{"formula": "BH3* → BH2* + H* on acac-precovered Ir(111) (1.9 acac/nm²)", "case": "1.61 nm² cell, acac: acetylacetonate", "xc": "rev-vdW-DF2", "remark": "the saddle is mainly another motion than the bond's breaking; further bonds break past the saddle", "B-H bond length in the transition state (breaking bond) [Å]": 1.37, "magnitude of the TS imaginary frequency with the slab atoms held fixed [1/cm]": 356, "Q_ads^TS (Bader, net) [e]": -0.02, "ZPE(TS) − ZPE(reactant state) [eV]": -0.02}